| formula | space group | method | electronic density of states near the Fermi level (within about 0.2 eV) [states/eV per atom] |
|---|---|---|---|
| Hf4N3 | C2/m | r2SCAN+D3(BJ)-ATM | 0.342 |